Simulation summary

According to PBE, a two-dimensional crystal of Bi2Se3 has an ionization potential of 6.0 eV. At the r2SCAN level, a sheet of HfSSe [P3m1] (1 layer) (remark: doubtful) shows an ionization potential of 6.0 eV. At the PBE level, the In3PAsSb(010) surface [Imm2] (8.7 Å slab) shows an ionization potential of 4.7 eV. At the BLYP level, the ordered Sn0.5Ge0.5(11-20) surface [R-3m] (d_slab = 8.8 Å, hydrogen termination) shows an ionization potential of 4.3 eV. At the PBE level, the hexagonal diamond Si(11-20) surface (d_slab = 7.7 Å, hydrogen termination) shows an ionization potential of 4.9 eV. According to PBE+D3(BJ), a two-dimensional crystal of MnBi2Te4 [R-3m] (1 monolayer) (remark: not the ground state) has an ionization potential of 4.7 eV. At the HSE06@PBE level, the PbI2(001) surface [P42/mnm] (7.1 Å slab) shows an ionization potential of 6.0 eV. According to HSE06@PBE, a slab model of the (110) surface of ZnSe (≈12 Å thick, Se → Te substitution at the outermost Se sites) has an ionization potential of 5.6 eV.